* MnTi3S6 [R-3]: DFT (r2SCAN) mean Bader charge (Mn) 1.27 e, mean Bader charge (Ti) 1.77 e, mean Bader charge (S) -1.09 e
* Y2UPuO8 [Pmmm, #47]: r²SCAN+U mean Bader charge (Y) 2.27 e, mean Bader charge (U) 3.01 e, mean Bader charge (Pu) 2.51 e, mean Bader charge (O) -1.26 e
* CaPd2Al [R-3m]: DFT (r2SCAN) mean Bader charge (Ca) 1.41 e, mean Bader charge (Pd) -1.47 e, mean Bader charge (Al) 1.52 e
* rock-salt TmAs [Fm-3m, #225]: DFT (r2SCAN) mean Bader charge (Tm) 1.77 e, mean Bader charge (As) -1.77 e
* Ba2RhRuO6 [C2/m]: DFT (r2SCAN) mean Bader charge (Ba) 1.62 e, mean Bader charge (Rh) 1.40 e, mean Bader charge (Ru) 1.96 e, mean Bader charge (O) -1.10 e
* LiGaSiF6 [P312]: DFT (r2SCAN) mean Bader charge (Li) 0.92 e, mean Bader charge (Ga) 0.96 e, mean Bader charge (Si) 3.41 e, mean Bader charge (F) -0.88 e
* LaY3Ga2 [Pmc2_1, #26]: DFT (r2SCAN) mean Bader charge (La) 1.06 e, mean Bader charge (Y) 1.25 e, mean Bader charge (Ga) -2.41 e
* Nb7Te6 [P-1]: DFT (r2SCAN) mean Bader charge (Nb) 0.73 e, mean Bader charge (Te) -0.85 e
* Er2Fe2Si2C [C2/m, #12]: DFT (r2SCAN) mean Bader charge (Er) 1.65 e, mean Bader charge (Fe) -0.17 e, mean Bader charge (Si) -0.74 e, mean Bader charge (C) -1.48 e
* MoMnSi [P-62m, #189]: DFT (r2SCAN) mean Bader charge (Mo) 0.37 e, mean Bader charge (Mn) 0.34 e, mean Bader charge (Si) -0.71 e
* Ti2FePt [P4/mmm, #123]: DFT (r2SCAN) mean Bader charge (Ti) 1.35 e, mean Bader charge (Fe) -1.13 e, mean Bader charge (Pt) -1.57 e
* RuSe2 [C2/m]: r²SCAN+rVV10 mean Bader charge (Ru) 0.48 e, mean Bader charge (Se) -0.24 e
* Zr4C2P [Cmcm]: DFT (r2SCAN) mean Bader charge (Zr) 1.57 e, mean Bader charge (C) -2.19 e, mean Bader charge (P) -1.90 e
* MgZrGe [Pnma]: DFT (r2SCAN) mean Bader charge (Mg) 1.54 e, mean Bader charge (Zr) 1.08 e, mean Bader charge (Ge) -2.62 e
* Zr2Mn17 [Cm, #8]: DFT (r2SCAN) mean Bader charge (Zr) 1.42 e, mean Bader charge (Mn) -0.17 e
* ScVC2 [P63/mmc]: DFT (r2SCAN) mean Bader charge (Sc) 1.66 e, mean Bader charge (V) 1.34 e, mean Bader charge (C) -1.50 e
* C8H10N4Se2 [C2/c]: r²SCAN+rVV10 mean Bader charge (C) 0.49 e, mean Bader charge (H) 0.09 e, mean Bader charge (N) -1.28 e, mean Bader charge (Se) 0.18 e
* Nb2PdSe5 [C2/m, #12]: DFT (r2SCAN) mean Bader charge (Pd) 0.13 e, mean Bader charge (Nb) 1.55 e, mean Bader charge (Se) -0.65 e
* BaSn2O3 [Pnna, #52]: DFT (r2SCAN) mean Bader charge (Ba) 1.60 e, mean Bader charge (Sn) 1.25 e, mean Bader charge (O) -1.37 e
* NiGaCm3S7 [P6_3, #173]: DFT (r2SCAN) mean Bader charge (Ni) 0.82 e, mean Bader charge (Ga) 1.32 e, mean Bader charge (Cm) 1.89 e, mean Bader charge (S) -1.11 e
* BaFeO4 [Pnma, #62]: r²SCAN+U mean Bader charge (Ba) 1.70 e, mean Bader charge (Fe) 1.87 e, mean Bader charge (O) -0.89 e
* Sr3Zn2Al4 [P-6m2]: DFT (r2SCAN) mean Bader charge (Sr) 1.34 e, mean Bader charge (Zn) -0.85 e, mean Bader charge (Al) -0.58 e
* BaAg5 [F-43m]: DFT (r2SCAN) mean Bader charge (Ba) 1.22 e, mean Bader charge (Ag) -0.24 e
* Cs2KAlP2 [Ibam]: r²SCAN+rVV10 mean Bader charge (Cs) 0.69 e, mean Bader charge (K) 0.72 e, mean Bader charge (Al) 2.06 e, mean Bader charge (P) -2.08 e
* Zr2Zn3 [Fdd2, #43]: DFT (r2SCAN) mean Bader charge (Zr) 1.31 e, mean Bader charge (Zn) -0.88 e
* Y2CuAl3 [P3m1]: DFT (r2SCAN) mean Bader charge (Y) 1.54 e, mean Bader charge (Cu) -1.48 e, mean Bader charge (Al) -0.53 e
* Sr2MgIn7 [P-4m2, #115]: DFT (r2SCAN) mean Bader charge (Sr) 1.40 e, mean Bader charge (Mg) 1.39 e, mean Bader charge (In) -0.60 e
* MgGe2 [R-3m, #166]: DFT (r2SCAN) mean Bader charge (Mg) 1.60 e, mean Bader charge (Ge) -0.80 e
* Ca8Zn2P [C2/m]: DFT (r2SCAN) mean Bader charge (Ca) 0.99 e, mean Bader charge (Zn) -2.62 e, mean Bader charge (P) -2.28 e
* BaGa(BO3)F2 [P63/m]: DFT (r2SCAN) mean Bader charge (Ba) 1.72 e, mean Bader charge (Ga) 2.03 e, mean Bader charge (B) 2.42 e, mean Bader charge (O) -1.51 e, mean Bader charge (F) -0.82 e
* PdPt2Ga6 [P-3m1, #164]: DFT (r2SCAN) mean Bader charge (Pd) -0.98 e, mean Bader charge (Pt) -1.39 e, mean Bader charge (Ga) 0.63 e
* Ca2Rh3As4 [Fmmm]: DFT (r2SCAN) mean Bader charge (Ca) 1.45 e, mean Bader charge (Rh) -0.43 e, mean Bader charge (As) -0.40 e